hexagonal SnGaZr4C2(11-20) surface (No. 187), 8.3 Å thick film; PET-OMAD-S (machine-learned potential); surface energy: 2.0 J m⁻²
Cd4HgSeTe4 (Imm2), (100) surface, 4.5 Å film; PBEsol; surface energy: 0.2 J m⁻²
monoclinic MnBa2B2O6(010) surface (No. 12), 8.0 Å thick film; HSE06 (remark: not the ground state); surface energy: 0.8 J m⁻²
MnCoPt2Ni2 (P2/m), (001) surface, 12.7 Å film; HISS (remark: doubtful: it includes the strain energy of another functional's geometry); surface energy: 1.4 J m⁻²
rhombohedral GaTi2C(11-20) surface (No. 160), 9.1 Å thick film; HSE06 (remark: doubtful: it includes the strain energy of another functional's geometry); surface energy: 2.6 J m⁻²
Sc2MoMn (P4mm), (110) surface, 8.5 Å film; PET-OMat-S (machine-learned potential); surface energy: 1.3 J m⁻²
cubic Ca8PN4(001) surface (No. 216), 15.7 Å thick film; optPBE-vdW (remark: doubtful: it includes the strain energy of another functional's geometry); surface energy: 0.5 J m⁻²
Pt2Cu (Cmcm), (100) surface, 5.6 Å film; SevenNet-l3i5 (machine-learned potential); surface energy: 1.6 J m⁻²
Rh3Cu (I4/mmm), (100) surface, 3.7 Å film; PBEsol; surface energy: 2.5 J m⁻²
Mg2Y3In (P4/mmm), (110) surface, 5.3 Å film; AM05 (remark: doubtful: it includes the strain energy of another functional's geometry); surface energy: 1.1 J m⁻²
hexagonal RhSrAs(11-20) surface (No. 194), 4.2 Å thick film; TM (remark: doubtful: it includes the strain energy of another functional's geometry); surface energy: 1.1 J m⁻²
tetragonal AuMoZr2(110) surface (No. 123), 4.8 Å thick film; r²SCAN; surface energy: 1.7 J m⁻²